Simulation summary

Rh$_{2}$AuGe (space group P4/mmm), lattice parameters set to Rh$_{2}$CuGe values
functional: DFT-r2SCAN
mean density of states in a window of roughly ±0.2 eV centred on E$_{F}$: 0.447 states/eV per atom
⟨v$_{F}$⟩: 4.288 10⁵ m/s

MgScPt (space group Cmcm), -4.5% biaxial strain in the (001) plane, other dimensions held
functional: r²SCAN+SOC
mean density of states in a window of roughly ±0.2 eV centred on E$_{F}$: 0.542 states/eV per atom
E$_{strain}$: 67.19 meV atom⁻¹
mean in-plane normal stress in the tension-positive convention: -14.32 GPa